| Crystal | Space group | Case | Method | Remark | Adsorption energy of N by RPBE [eV] |
|---|---|---|---|---|---|
| EuCo5 | Pnma | (101) surface | RPBE | - | -0.68 |
| Sc$_7$ZrNiCuGe$_6$ (010) | P$\bar{1}$ | - | RPBE | - | -1.00 |
| Nb$_4$C$_3$ (201) | Cmmm | - | RPBE | - | -2.01 |
| BaAl$_4$S$_7$ (100) | Pmn2$_1$ | - | RPBE | relaxed again to a volume 10% larger than its try's | 1.87 |
| Li$_2$ScMg$_{15}$Ge$_9$ (331) | F222 | - | RPBE | - | 0.09 |
| Sc$_2$Ni$_2$In (001) | I4$_1$/amd | - | RPBE | - | -0.93 |